4H-carborundum (P63mc), O_i–Ti_Si pair, 4H polytype, charge +1, spin 1/2, on the quasi-cubic site of Si, about Cs symmetry, nucleus: C with 3 Si at 1.86 to 1.89 Å and 1 Ti at 2.01 Å, 3.03 Å from the atom with the most spin by DFT-HSE06 → isotropic ¹³C hyperfine coupling a 2.02 MHz, axial ¹³C hyperfine coupling b (A∥ = a + 2b) 4.20 MHz, net spin on the atom (in its Voronoi cell) 0.028 electrons, net s spin on the atom (in its PAW sphere) 0.001 electrons, net p spin on the atom (in its PAW sphere) 0.014 electrons
cubic diamond (carbon), O_C–B_C pair, charge -2, spin 1/2, about C1 symmetry, nucleus: C with 4 C at 1.47 to 1.55 Å, 1.47 Å from the atom with the most spin, the higher in isotropic coupling's size of 2 such by DFT-HSE06 → isotropic ¹³C hyperfine coupling a -27.2 MHz, axial ¹³C hyperfine coupling b (A∥ = a + 2b) 1.03 MHz, net spin on the atom (in its Voronoi cell) -0.005 electrons, net s spin on the atom (in its PAW sphere) -0.004 electrons, net p spin on the atom (in its PAW sphere) -0.018 electrons